Calculated properties

## Al5InP2As4 (P3m1, trigonal), neutral missing P atom (v_P) (site 2 of 2), 48 atoms/cell
PBEsol results
remark: doubtful: the moment doesn't fit the electron count, so bands are partly filled on this k-mesh
net spin magnetisation per cell: 0.721 μ_B
largest atomic spin magnetic moment: 0.039 μ_B

## CuSr (Pnma, orthorhombic), substitutional Hf impurity at the Sr site (Hf_Sr) (7-fold site), site fraction 1/16
BEEF-vdW results
remark: doubtful: it includes the strain energy of another functional's geometry
energy of substitution: 1.63 eV

## BaO2F (R3m, rhombohedral), substitutional P impurity at the O site (P_O) (4-fold site), site fraction 1/16
PBEsol results
remark: doubtful: the cell isn't fully relaxed
near-Fermi-level density of states (DOS, window half-width ≈ 0.4 eV): 0.726 states/eV per atom

## Mg3La (P63/mmc)
r²SCAN results
formation energy from the elements: -0.10 eV per atom
experimental value: Mg3La (Fm-3m): formation enthalpy -53.6 kJ/mol